{"compound": "In2Ga2TeSe2S", "space_group": "Pm", "method": "HSE06+D3(BJ)", "directionally averaged hole effective mass (harmonic mean) [mₑ]": 0.312}
{"compound": "Li2Cu6ZrTiTe8", "space_group": "F-43m", "method": "WC", "directionally averaged hole effective mass (harmonic mean) [mₑ]": 0.419, "highest Gamma-point phonon wavenumber of the calculated cell [cm^-1]": 381.0}